Li5BrCl4 (C2/m, No. 12) was studied in r2SCAN, where its heat of formation equals -2.00 eV atom⁻¹. Cs2UIBr5 (I4mm, No. 107) was studied in r²SCAN+U, where its heat of formation equals -1.84 eV atom⁻¹. AgAmBr6 (C2/m) was studied in r²SCAN+rVV10, where its heat of formation equals -0.95 eV atom⁻¹. Within r2SCAN, Ba2CaCrN4 (Pmmn) is found to have a heat of formation of -1.00 eV atom⁻¹. Within r2SCAN, BaAuGa11 (C2/m) is found to have a heat of formation of -0.10 eV atom⁻¹. Within r2SCAN, Na2PdPtO4 (P2/m, No. 10) is found to have a heat of formation of -1.13 eV atom⁻¹. Within r2SCAN, Y3InAl3 (C2/m, No. 12) is found to have a heat of formation of -0.51 eV atom⁻¹. YMgGa3 (I-4m2, No. 119) was studied in r2SCAN, where its heat of formation equals -0.47 eV atom⁻¹. Y2MgInN (P4/mmm, No. 123) was studied in r2SCAN, where its heat of formation equals -1.01 eV atom⁻¹. Tl3Bi2UTe6 (C2/m, No. 12) was studied in r²SCAN+rVV10, where its heat of formation equals -0.50 eV atom⁻¹. RbCeGaSe4 (P21/m) was studied in r²SCAN+rVV10, where its heat of formation equals -1.40 eV atom⁻¹. Within r2SCAN, VFeCo2 (R-3m, No. 166) is found to have a heat of formation of -0.01 eV atom⁻¹. Within r²SCAN+rVV10, TlHBr2 (I4/mcm, No. 140) is found to have a heat of formation of -0.62 eV atom⁻¹. Sc5IrIn4 (P4/mmm, No. 123) was studied in r2SCAN, where its heat of formation equals -0.67 eV atom⁻¹. Pa2ClF8 (C2/m, No. 12) was studied in r2SCAN, where its heat of formation equals -3.81 eV atom⁻¹. Within r2SCAN, VIrSi (F-43m, No. 216) is found to have a heat of formation of -0.74 eV atom⁻¹.